First-principles data

- interstitial Na near the interface of SiO2 on Si(001) (model 2), 0.3 Å into the amorphous SiO2 from interface 1, bonded to 5 O at charge +1: DFT-HSE06 (remark: one site in one model; shallow levels aren't counted) stable charge q for E_V ≤ E_F ≤ E_C of Si 1 e